rev-vdW-DF2 gives the elementary step SiH3CH3* → SiH2CH3* + H* on the Cl-precovered (6.3 per nm²) Si-terminated PtSi(011) surface, axes b < a < c (slab cell with a surface area of 1.58 nm²) (remark: the surface itself rearranges) a Si-H separation at the saddle point for the dissociating bond of 1.95 Å, a transition-state imaginary-mode wavenumber with immobile slab atoms, sign dropped of 224 cm-1, a Bader charge on the adsorbate in the transition state (net) of 0.36 e and a ΔZPE‡ (forward) of -0.01 eV.